| Formula | Symmetry | System | Theory | Remark | Result |
|---|---|---|---|---|---|
| V4AlS8 | F-43m | Se substituting for S (4-fold site), 1 in 16 | DFT (r2SCAN) | - | lattice parameter a 9.744 Å; average nearest-neighbor distance at the 4-coordinate dopant site 2.552 Å; relative change in volume per atom 3.481 % |
| HfZrGa2 | I-4m2 | (100) surface, 9.6 Å film | MGGAC | - | workfunction 4.10 eV |
| ordered Hg₀.₅Zn₀.₅Se | Pmn2₁ | neutral Seᵢ defect, 32-atom simulation cell | optB88-vdW | - | computed HOMO-LUMO gap 0.000 eV |
| Nb₃C₂ | R3̄c | neutral Nbᵢ defect, 40-atom simulation cell | DFT (r2SCAN) | - | maximum atomic displacement in the host lattice 0.738 Å |
| Zr₅BSn₃ | P6₃/mcm | neutral v_Sn defect, 36-atom simulation cell | hybrid DFT (HSE06) | - | electronic DOS in a window of about ±0.4 eV centered on the Fermi energy 0.548 states/eV per atom |
| IrNi₂Pd₃ | Amm2 | - | DFT (r2SCAN) | - | electronic DOS in a window of about ±0.4 eV centered on the Fermi energy 1.018 states/eV per atom; spin polarization near the Fermi level -41.17 %; maximum local spin moment 1.105 μ_B; mixing energy relative to IrNi₅ and IrPd₅ in the Amm2 structure -2.867 meV/atom |
| AgCu₅ | Cmmm | (0 1 0) face, slab thickness = 5.5 Å | hybrid DFT (HSE06) | - | computed bandgap 0.00 eV |
| Ta2Si | I4/mcm | Pb substituting for Ta, 1 in 16 | MS-PBEl | doubtful: it includes the strain energy of another functional's geometry | substitution energy 3.62 eV |